Calculated properties

HSE06 gives the (101) surface of MnCo5 (P4/mmm) (11.9 Å film) (remark: doubtful: it includes the strain energy of another functional's geometry) a surface energy of 2.13 J m-2.